Simulation summary

CuGaSnSe4 in I-4, neutral antisite Cu on the Ga sublattice (CuGa), 35 atoms per supercell, pure elements as reference
functional: r2SCAN+SOC
remark: doubtful: it includes the strain energy of another functional's geometry
formation enthalpy: 1.8 eV

SrMg4 in I4/m, (110) slab, 15.2 Å thick
functional: GGA-PBEsol
work function: 3.7 eV

Ti4RhAg in P4/mmm
functional: r2SCAN+rVV10
density of electronic states g(E) within roughly 0.2 eV on either side of the Fermi level: 0.542 states/eV per atom

AgGa2Se4 in I-4
functional: GGA-PBEsol
density of electronic states g(E) within roughly 0.4 eV on either side of the Fermi level: 0.625 states/eV per atom

Hf3CoGa3 in C2/m
functional: PET-OMat-S (machine-learned potential)
ΔH_f: -0.5 eV/atom

TiRe2S3Se3 in Cm
functional: HSE06+D3(BJ)
remark: doubtful: it includes the strain energy of another functional's geometry
ΔH_f: -0.8 eV/atom

Al2B4N5P in R3, sheet, 1-layer
functional: HSE06+D3
calculated E_g^dir: 2.897 eV

BiSb3Te3S3 in Pm
functional: r²SCAN
remark: doubtful: it includes the strain energy of another functional's geometry
ΔH_f: -0.2 eV/atom

CeNiB4 in I4/mmm
functional: HSE
density of electronic states g(E) within roughly 0.4 eV on either side of the Fermi level: 0.403 states/eV per atom

Y3In3Se2S4 in P1
functional: r²SCAN
remark: doubtful: this method may have relaxed the cell to another structure than the given one
hole eff. mass (directional harmonic avg.): 0.620 m₀
G_VRH: 12.38 GPa
polycrystalline Young's modulus (Hill): 30.62 GPa
alloy formation enthalpy from the R3m parent compounds YInSe2 and YInS2: -5.216 meV/atom

L12 Fe3Ga in Pm-3m, Ru substituting for Fe, 1 in 24
functional: GGA-PBEsol
density of electronic states g(E) within roughly 0.4 eV on either side of the Fermi level: 0.695 states/eV per atom
near-E_F spin polarization: -15.51 %
net μ_spin per cell: 53.93 Bohr magnetons
maximum local spin moment: 2.392 Bohr magnetons

stannite Cu2CdSiTe4, Se incorporated on the Cu sublattice (SeCu), 1 out of 8
functional: optPBE-vdW
remark: doubtful: it includes the strain energy of another functional's geometry
ΔE_sub: 1.6 eV

barium germanate in P212121, (100) slab, 9.1 Å thick
functional: GGA-PBEsol
E_vac − E_VBM: 5.5 eV

TaSn2 in P6422
functional: HSEsol+SOC
calculated band gap: 0.0 eV

Rb4Au2O in C2/m
functional: GGA-PBEsol
remark: without LO-TO splitting
maximum zone-center phonon frequency (no LO-TO splitting): 260 1/cm

La2RhAu3Zn4 in P-4m2, neutral Au vacancy (VAu) (5-fold site), 30 atoms per supercell
functional: GGA-PBEsol
density of electronic states g(E) within roughly 0.4 eV on either side of the Fermi level: 0.599 states/eV per atom